MgZnO2 (Pmc21) with Ga on 3.12% of the Mg sites (6.6×10²⁰ cm⁻³), ordered alloy, periodic array of neutral dopants, at the undoped r2SCAN lattice, no spin-orbit coupling by r2SCAN meta-GGA (remark: the same calculation in HSE06 missed its lab check) -> computed bandgap shift upon doping, measured between the host-like band edges -0.083 eV